DFT results

According to DFT (r2SCAN), AcOsSiH in P4/nmm, no. 129 has a formation energy from the elements of -0.70 eV/atom. According to r2SCAN+U+rVV10, Ra2MnCl6 in P21/c has a formation energy from the elements of -2.47 eV/atom.